Simulation summary

[r2SCAN] InP (No. 216), ordered alloy with Si substituting for 1 of 8 In atoms, neutral In7SiP8 cell of symmetry F-43m, in tension along [111], other stresses relaxed: tensile stress (true) at 1% extension = 0.72 GPa, tensile stress (true) at 2.5% extension = 1.90 GPa, tensile stress (true) at 5% extension = 4.13 GPa, tensile stress (true) at 7.5% extension = 6.30 GPa, tensile stress (true) at 10% extension = 8.33 GPa, tensile stress (true) at 12.5% extension = 10.0 GPa
[PBEsol] CSi (No. 186), wurtzite structure, in tension along [2-1-10], other stresses relaxed: tensile stress (true) at 1% extension = 4.63 GPa, tensile stress (true) at 2.5% extension = 11.1 GPa, tensile stress (true) at 5% extension = 21.0 GPa, tensile stress (true) at 7.5% extension = 29.5 GPa, tensile stress (true) at 10% extension = 36.8 GPa, tensile stress (true) at 12.5% extension = 43.0 GPa
[RPBE] TiN (Fm-3m), ordered alloy with Cr on 1 of 8 Ti sites, neutral Ti7CrN8 cell of symmetry Fm-3m, in tension along [100], other stresses relaxed: tensile stress (true) at 15% extension = 23.1 GPa, tensile stress (true) at 17.5% extension = 23.5 GPa, tensile stress (true) at 20% extension = 23.5 GPa, tensile stress (true) at 22.5% extension = 22.9 GPa
[r2SCAN] Mo (No. 229), ordered alloy with In substituting for 1 of 16 Mo atoms, neutral Mo15In cell of symmetry Pm-3m, in tension along [100], other stresses relaxed: tensile stress (true) at 1% extension = 3.22 GPa, tensile stress (true) at 2.5% extension = 7.69 GPa, tensile stress (true) at 5% extension = 14.1 GPa, tensile stress (true) at 7.5% extension = 19.2 GPa, tensile stress (true) at 10% extension = 22.8 GPa, tensile stress (true) at 11.2% extension = 23.5 GPa